First-principles data

Q: What does DFT-PBEsol give for a (010)-oriented monoclinic ZrVSe4 surface [Pc] (12.6 Å film)?
A: The work function is 5.24 eV.

Q: What does DFT (LDA) give for W_Mo (site 2 of 2) in hexagonal MoN [P6_3/mmc] (1 in 16)?
A: The lattice constant a is 2.822 Å, the lattice constant c is 11.26 Å, the mean distance from the doped site to its 6 nearest neighbours is 2.175 Å and the change in volume per atom is 0.120 %.

Q: What does DFT-PBEsol give for O_N in rock-salt HfN (1 in 16)?
A: The lattice constant a is 4.499 Å, the mean distance from the doped site to its 6 nearest neighbours is 2.338 Å and the change in volume per atom is 0.156 %.

Task: estimate the DFT-HSE06 result for Vac_Te^{×} (3-fold site) in a sheet of Bi2Te3 (35-atom cell).
Answer: calculated widest gap near the Fermi level 0.837 eV and calculated gap between filled and empty levels 0.837 eV

Q: What does DFT-PBE give for orthorhombic ordered W0.5Mo0.5Si2 [Cmmm]?
A: The lattice constant a is 4.558 Å, the lattice constant b is 7.870 Å, the lattice constant c is 4.558 Å, the density is 7.963 g/cm³, the mean distance to the nearest neighbour is 2.607 Å and the shortest distance between two atoms is 2.597 Å.

Task: estimate the LAK result for orthorhombic ordered In0.4Al0.6Sb [Imm2].
Answer: calculated band gap 1.26 eV

Q: What does r²SCAN+SOC give for Mo_Nb (site 2 of 3) in rhombohedral TaNb3C3 [R3m] (under +1.5% of biaxial strain in the (0001) plane (on the ordered crystal's own axes), 1 in 12) (remark: doubtful: it includes the strain energy of another functional's geometry)?
A: The substitution energy is 0.59 eV.

Task: estimate the rigid-ion Morse (force field) result for orthorhombic SnGe2SiO8 [Pmmm] (remark: doubtful: the cell and its end members may not have kept one structure).
Answer: energy of mixing from Ge3SiO8 and Sn3SiO8 in the Pmmm structure 37.35 meV/atom

Task: estimate the DFT-PBEsol result for the (100) surface of PdNi5 [C2/m] (3.8 Å film).
Answer: magnetic moment 0.74 μB per atom

Q: What does SevenNet-0 (machine-learned potential) give for the (001) surface of eta-AuSn4 [Ccce] (13.3 Å film)?
A: The surface energy is 0.23 J/m².

Task: estimate the rev-vdW-DF2 result for a sheet of monoclinic ZrSn3S8 [C2/m] (2 layers).
Answer: ionization energy 6.74 eV

Q: What does DFT-PBE give for Co4NiSi10 [C2/m]?
A: The lattice constant a is 6.563 Å, the lattice constant b is 3.795 Å and the lattice constant c is 15.69 Å.

Q: What does WC give for SnSi2Ge3 [P3m1] (remark: doubtful: it includes the strain energy of another functional's geometry)?
A: The formation energy is 0.07 eV per atom.

Experimentally, BN (cubic, F-43m) has an electron affinity of -0.3 eV.
Task: estimate the revPBE result for a (10-10)-oriented w-BN surface [P6_3mc] (11.1 Å film).
Answer: electron affinity 2.56 eV

Task: estimate the DFT-PBE result for Vac_Cr^{×} in rhombohedral CuCrSe2 [R3m] (28-atom cell, from the pure elements) (remark: doubtful: it includes the strain energy of another functional's geometry).
Answer: formation energy 1.09 eV

Task: estimate the PBE+D3(BJ) result for a (100)-oriented orthorhombic KC surface [Immm] (7.0 Å film).
Answer: electron affinity 1.05 eV

Q: What does DFT-r2SCAN give for a neutral Si-on-N antisite (next to 2 Ge and 1 Si) in Ge3Si3N8 [P-6] (28-atom cell)?
A: The mean outward shift of the defect site's first shell of neighbours is 0.075 Å and the largest shift of a host atom is 0.255 Å.

Task: estimate the PW91 result for a (100)-oriented orthorhombic ordered Mg0.5Zn0.5O surface [Pmn2_1] (4.9 Å film).
Answer: electron affinity 3.17 eV

In the lab, NbS2Cl2 (C2/m) shows a band gap of 1.89 eV (single crystal, 298 K, indirect, optical absorption).
Task: estimate the DFT-HSE06 result for monoclinic NbS2Cl2 [C2/m].
Answer: calculated widest gap near the Fermi level 2.449 eV and calculated gap between filled and empty levels 2.449 eV

Q: What does DFT-PBE give for a (11-20)-oriented trigonal Sn2PbSeTe2 surface [P3m1] (6.6 Å film) (remark: doubtful: it includes the strain energy of another functional's geometry)?
A: The surface energy is 0.41 J/m².

Q: What does DFT-PBE give for a (11-20)-oriented hexagonal Sc2CO surface [P-6m2] (3.8 Å film)?
A: The electron affinity is 2.51 eV.

Q: What does DFT-PBEsol give for a (010)-oriented monoclinic ordered Sc0.5Al0.5N surface [Cm] (10.1 Å film)?
A: The calculated band gap is 2.67 eV.

Task: estimate the DFT-PBEsol result for a (010)-oriented orthorhombic HfPtGe2 surface [Pmn2_1] (11.7 Å film).
Answer: work function 3.94 eV

Task: estimate the PBE+D3(BJ) result for a sheet of tolbachite (CuCl2) (3 layers).
Answer: work function 6.45 eV